First-principles data

crystal	space group	system	method	result
Ir$_{2}$Rh$_{2}$Cu	Cm	at p = 10 GPa	r2SCAN+SOC	theoretical band gap 0.00 eV
Sr2Sc2InGa	Imma	-	PBEsol	B$_{0}$ 37 GPa
MgHgO2	R-3m	-1% uniaxial strain along [1-100]	PBEsol	E(ε) − E(0) 0.623 meV/atom; uniaxial stress σ (positive in tension) -1.261 GPa
Cs$_{2}$AcLaSe$_{2}$S$_{2}$	P2/m	-	HSE06	theoretical band gap 3.12 eV